{"compound": "Cs2AuCuSe2", "space_group": "#12", "method": "DFT-HSE06", "min. internuclear distance [Å]": 2.290}
{"compound": "monoclinic europium diiodide(010) surface", "system": "8.1 Å thick layer", "method": "DFT-r2SCAN", "magnetization M [μB per atom]": 2.33}